Simulation summary

Task: estimate the r2SCAN result for YCoRu in Imma.
Answer: electrons per atom (filled shells, Y 4d) 2.2, band centre from the Fermi level (filled shells, Y 4d) -2.37 eV, electrons per atom (filled shells, Co 3d) 7.7, band centre from the Fermi level (filled shells, Co 3d) -2.37 eV, electrons per atom (filled shells, Ru 4d) 7.4 and band centre from the Fermi level (filled shells, Ru 4d) -2.55 eV